First-principles data

* BaRhGe3 in I4mm, No. 107: r²SCAN stiffness matrix element C11 139 GPa, stiffness matrix element C12 56.8 GPa, stiffness matrix element C13 57.3 GPa, stiffness matrix element C33 147 GPa, stiffness matrix element C44 41.8 GPa, stiffness matrix element C66 44.7 GPa
* ScInSe2 in R3m: r²SCAN+rVV10 stiffness matrix element C11 81.2 GPa, stiffness matrix element C12 27.2 GPa, stiffness matrix element C13 26.8 GPa, stiffness matrix element C33 99.5 GPa, stiffness matrix element C44 22.1 GPa, stiffness matrix element C14 -1.8 GPa
* Sr2Ag3Sn2 in C2/m, No. 12: r²SCAN stiffness matrix element C46 1.3 GPa
* BaPd2Al3 in Cmcm, No. 63: r²SCAN stiffness matrix element C44 54.8 GPa, stiffness matrix element C55 42.1 GPa, stiffness matrix element C66 40.9 GPa
* Ti5Pd6Al in Immm: r²SCAN stiffness matrix element C44 87.3 GPa, stiffness matrix element C55 42.6 GPa, stiffness matrix element C66 76.2 GPa
* Sc4O4S3 in Amm2, No. 38: r²SCAN stiffness matrix element C44 31.2 GPa, stiffness matrix element C55 18.4 GPa, stiffness matrix element C66 81.1 GPa
* SnSi2S6 in C2/c: r²SCAN stiffness matrix element C46 4.7 GPa
* C6H4Cu2N4S2 in P21/c, No. 14: r²SCAN+rVV10 stiffness matrix element C11 58.9 GPa, stiffness matrix element C12 11.9 GPa, stiffness matrix element C13 17.0 GPa, stiffness matrix element C22 20.8 GPa, stiffness matrix element C23 17.6 GPa, stiffness matrix element C33 24.8 GPa
* ZrAuZn11 in C2/m, No. 12: r²SCAN stiffness matrix element C46 2.2 GPa
* SrCaPt2Sn4 in Amm2, No. 38: r²SCAN stiffness matrix element C11 100 GPa, stiffness matrix element C12 77.7 GPa, stiffness matrix element C13 36.0 GPa, stiffness matrix element C22 136 GPa, stiffness matrix element C23 42.9 GPa, stiffness matrix element C33 78.9 GPa
* ScHfRhPd in F-43m, No. 216: r²SCAN stiffness matrix element C11 194 GPa, stiffness matrix element C12 136 GPa, stiffness matrix element C44 50.5 GPa
* SrBiCuS3 in P21/m, No. 11: r²SCAN stiffness matrix element C44 20.8 GPa, stiffness matrix element C55 23.5 GPa, stiffness matrix element C66 42.2 GPa, stiffness matrix element C15 -2.9 GPa, stiffness matrix element C25 -1.9 GPa, stiffness matrix element C35 0.2 GPa
* Zn2Cr3O8 in P-1, No. 2: r²SCAN+U stiffness matrix element C44 29.3 GPa, stiffness matrix element C55 31.5 GPa, stiffness matrix element C66 97.3 GPa, stiffness matrix element C14 -3.7 GPa, stiffness matrix element C15 2.8 GPa, stiffness matrix element C16 -9.3 GPa
* Y2RhIrGa2 in Pmc21: r²SCAN stiffness matrix element C11 180 GPa, stiffness matrix element C12 123 GPa, stiffness matrix element C13 75.0 GPa, stiffness matrix element C22 171 GPa, stiffness matrix element C23 90.0 GPa, stiffness matrix element C33 175 GPa
* La4NiIn in P21/m, No. 11: r²SCAN stiffness matrix element C11 49.1 GPa, stiffness matrix element C12 18.5 GPa, stiffness matrix element C13 23.4 GPa, stiffness matrix element C22 56.2 GPa, stiffness matrix element C23 19.1 GPa, stiffness matrix element C33 65.1 GPa
* La2Ir3CuGa4 in P-4m2: r²SCAN stiffness matrix element C11 153 GPa, stiffness matrix element C12 110 GPa, stiffness matrix element C13 121 GPa, stiffness matrix element C33 164 GPa, stiffness matrix element C44 32.3 GPa, stiffness matrix element C66 4.7 GPa
* Sr2Au4GeSi3 in P-4m2: r²SCAN stiffness matrix element C11 132 GPa, stiffness matrix element C12 55.9 GPa, stiffness matrix element C13 76.2 GPa, stiffness matrix element C33 142 GPa, stiffness matrix element C44 29.6 GPa, stiffness matrix element C66 30.5 GPa
* Y2GeTe4 in C2/m, No. 12: r²SCAN+rVV10 stiffness matrix element C11 65.8 GPa, stiffness matrix element C12 24.8 GPa, stiffness matrix element C13 23.8 GPa, stiffness matrix element C22 73.6 GPa, stiffness matrix element C23 23.1 GPa, stiffness matrix element C33 63.5 GPa
* Pd5Ge2 in C2/c, No. 15: r²SCAN stiffness matrix element C11 190 GPa, stiffness matrix element C12 128 GPa, stiffness matrix element C13 107 GPa, stiffness matrix element C22 202 GPa, stiffness matrix element C23 148 GPa, stiffness matrix element C33 181 GPa
* OsC3O3I2 in C2/m: r²SCAN+rVV10 stiffness matrix element C11 17.6 GPa, stiffness matrix element C12 5.9 GPa, stiffness matrix element C13 8.0 GPa, stiffness matrix element C22 21.1 GPa, stiffness matrix element C23 4.6 GPa, stiffness matrix element C33 19.6 GPa
* Ca2Si5N8 in Cc, No. 9: r²SCAN stiffness matrix element C11 328 GPa, stiffness matrix element C12 128 GPa, stiffness matrix element C13 105 GPa, stiffness matrix element C22 321 GPa, stiffness matrix element C23 99.8 GPa, stiffness matrix element C33 276 GPa
* Y4NiRh3 in Pmmm, No. 47: r²SCAN stiffness matrix element C44 32.6 GPa, stiffness matrix element C55 36.0 GPa, stiffness matrix element C66 36.2 GPa
* Mg2MnNbN4 in P2/m, No. 10: r²SCAN stiffness matrix element C46 -79.8 GPa
* V6Cr2Al in C2/m, No. 12: r²SCAN stiffness matrix element C46 13.3 GPa
* YMgPdGa in F-43m: r²SCAN stiffness matrix element C11 106 GPa, stiffness matrix element C12 69.7 GPa, stiffness matrix element C44 30.6 GPa
* CoIr4 in R-3m, No. 166: r²SCAN stiffness matrix element C11 666 GPa, stiffness matrix element C12 199 GPa, stiffness matrix element C13 166 GPa, stiffness matrix element C33 637 GPa, stiffness matrix element C44 169 GPa, stiffness matrix element C14 -41.7 GPa
* ilmenite-type MgGeO3 in R-3, No. 148: r²SCAN stiffness matrix element C11 382 GPa, stiffness matrix element C12 145 GPa, stiffness matrix element C13 86.5 GPa, stiffness matrix element C33 314 GPa, stiffness matrix element C44 91.6 GPa, stiffness matrix element C14 13.6 GPa
* Nb8W2Mo in C2/m, No. 12: r²SCAN stiffness matrix element C11 276 GPa, stiffness matrix element C12 163 GPa, stiffness matrix element C13 180 GPa, stiffness matrix element C22 251 GPa, stiffness matrix element C23 188 GPa, stiffness matrix element C33 242 GPa
* YScAl3Si2 in Cm, No. 8: r²SCAN stiffness matrix element C44 91.1 GPa, stiffness matrix element C55 72.3 GPa, stiffness matrix element C66 70.9 GPa, stiffness matrix element C15 4.4 GPa, stiffness matrix element C25 5.1 GPa, stiffness matrix element C35 6.8 GPa
* C8H8Br2CdN2S2 in P-1, No. 2: r²SCAN+rVV10 stiffness matrix element C45 -0.4 GPa, stiffness matrix element C46 -3.7 GPa, stiffness matrix element C56 0.2 GPa
* NbZnAl in Amm2, No. 38: r²SCAN stiffness matrix element C11 276 GPa, stiffness matrix element C12 86.8 GPa, stiffness matrix element C13 91.0 GPa, stiffness matrix element C22 309 GPa, stiffness matrix element C23 72.6 GPa, stiffness matrix element C33 316 GPa
* NiTi3S6 in P-31c, No. 163: r²SCAN stiffness matrix element C11 162 GPa, stiffness matrix element C12 31.8 GPa, stiffness matrix element C13 29.6 GPa, stiffness matrix element C33 120 GPa, stiffness matrix element C44 42.2 GPa, stiffness matrix element C15 8.5 GPa